DFT results

DFT-r2SCAN gives Cu$_{2}$Dy$_{2}$Ge$_{3}$ (No. 63) an enthalpy of formation of -0.69 eV/atom.
r²SCAN+rVV10 predicts that AlSiSe$_{3}$ (No. 162) has an enthalpy of formation of -0.72 eV/atom.
DFT-HSE06 predicts that BeCdSe$_{2}$ (No. 122) has an enthalpy of formation of -0.81 eV/atom.
DFT-r2SCAN gives InCuP$_{4}$ (No. 22) an enthalpy of formation of -0.14 eV/atom.